- AgCu2Al2 in R3m, no. 160, mercury on the aluminum site (Hg_Al) (next to 3 Ag, 6 Al and 3 Cu), 1 out of 14: GGA-PBE energy of substitution 0.75 eV
- chalcopyrite AgInSe2 in I-42d, (110) surface, 8.6 Å film: PBEsol+D3(BJ)-ATM VBM depth below vacuum 5.60 eV
- IrPdGe in P4/nmm, no. 129, neutral iridium vacancy (V_Ir), supercell of 24 atoms: RPBE (remark: doubtful: the average over energy may be far from the value at the Fermi level itself, and can even change the other way) density of states N(E) averaged over approximately E_F ± 0.4 eV 0.609 states/eV per atom
- Fe in I4/mmm, no. 139, neutral single vacancy (V_Fe), pure-element reservoirs, 32-atom supercell: PET-OMat-S (machine-learned potential) (remark: doubtful) E_form 1.87 eV [observed: Fe (α, Im-3m): vacancy formation energy 1.6 eV (paramagnetic)]
- MoSSe in P-3m1, sheet, 3 layers: r²SCAN (remark: doubtful) VBM depth below vacuum 5.43 eV
- Al2SeS in P63mc, sheet, 2 layers: PBE+D3 (remark: doubtful) EA 4.07 eV
- WHfS4 in P-6m2, no. 187, phosphorus on the sulfur site (P_S) (next to 3 Hf), 25% P-doped: r²SCAN density of states N(E) averaged over approximately E_F ± 0.4 eV 0.236 states/eV per atom
- WC-type MoP, (11-20) slab, 9.6 Å thick film: revPBE density of states N(E) averaged over approximately E_F ± 0.2 eV 0.863 states/eV per atom
- MgZn2Se3 in P3m1, no. 156: r²SCAN average volume per atom 23.8 Å³ per atom
- ordered Sc0.6Al0.4N in Immm, no. 71: LDA electron effective mass m* 0.30 m_0
- ordered In0.5Ga0.5ScO3 in Cm, no. 8: LDA average volume per atom 11.5 Å³ per atom
- MgO in Pm-3n, (001) surface, 3.8 Å film: r²SCAN EA 3.89 eV [observed: MgO (Fm-3m): electron affinity 1 eV]
- Nb3Al5 in Pmmm, no. 47, neutral aluminum vacancy (V_Al) (site 1 of 4), Nb-rich case, periodic cell with 32 atoms: PET-OMAD-S (machine-learned potential) E_form 2.05 eV
- RuCoIrNiSi8 in P2/m, no. 10: GGA-PBEsol formation energy -0.48 eV per atom
- YCl3 in P6_3/m, no. 176: B3LYP theoretical band gap E_g 5.66 eV
- cubic YSn3, (111) slab, 8.1 Å thick film: r²SCAN surface energy γ 0.44 J m⁻²
- TaSnSe4 in P2/m, no. 10, indium on the tin site (In_Sn), 1 out of 4: PBE+D3(BJ) lattice parameter a 5.918 Å, cell parameter along the b axis 3.630 Å, lattice parameter c 6.746 Å, mean distance between the dopant and its 6 nearest neighbours 2.759 Å, relative change in mean atomic volume -0.053 %
- ThCl4 in I41/amd, (110) surface, 11.9 Å film: r²SCAN EA 4.44 eV
- Ti2Ta2NbVSi12 in C2, no. 5: PET-MAD-S 1.6 (machine-learned potential) formation energy -0.49 eV per atom
- TaNbTe8 in P422, (100) surface, 19.9 Å film: GGA-PBEsol theoretical band gap E_g 0.00 eV
- ordered AlIn0.5Ga0.5O3 in R3, no. 146: SevenNet-0 (machine-learned potential) polycrystalline shear modulus in the Voigt-Reuss-Hill approximation 90.02 GPa, E_VRH 233.1 GPa, highest phonon frequency at q = 0 for the cell used in the calculation 668.1 cm⁻¹, mixing energy relative to AlInO3 and AlGaO3 in the R3c structure 12.78 meV/atom, Hill-averaged Poisson ratio 0.295, v_L (polycrystal) 7.454 km s⁻¹
- ordered SnSe0.5Te0.5 in R-3m, no. 166, neutral selenium vacancy (V_Se), supercell of 28 atoms: PW91 (remark: doubtful) net magnetic moment of the simulation cell (spin only) 0.000 μB
- B2PSb in P3m1, no. 156, (11-20) slab, 5.2 Å thick film: revPBE work function 5.26 eV
- Ge2PbC3, indium on the germanium site (In_Ge) (4-fold site) in a sheet, biaxial strain ε_∥ = +1.2%, In doping level 25%: MS2 (remark: doubtful) work function 4.01 eV